Computed values

MACE-MPA-0+D3(BJ) (machine-learned potential) run on hexagonal ordered Al0.75Ga0.25BNAs [P-6m2, no. 187] (remark: doubtful: it relaxed to a cell whose proportions differ from the given one's by over 8%) finished: highest zone-centre vibration of the computed cell = 780.8 cm⁻¹, energy of mixing from AlBNAs and GaBNAs in the P-6m2 structure = 3.922 meV/atom
PBE+D3(BJ) run on trigonal Zn6P3Br2Cl [P31m, no. 157] finished: highest zone-centre vibration of the computed cell = 401.9 cm⁻¹, energy of mixing from Zn2PBr and Zn2PCl in the P3m1 structure = -0.380 meV/atom
PET-OMAD-S (machine-learned potential) run on orthorhombic InAl2YN4 [Pmmm, no. 47] finished: highest zone-centre vibration of the computed cell = 695.7 cm⁻¹
r²SCAN run on trigonal GaSrGeH [P3m1, no. 156] finished: highest zone-centre vibration of the computed cell = 1206 cm⁻¹